First-principles data

ZnAg3 (space group P63/mmc) / PET-OMAD-S (machine-learned potential) (remark: doubtful: the cell and its end members may not have kept one structure) / mixing energy relative to Zn and Ag in the P63/mmc structure: -49.86 meV per atom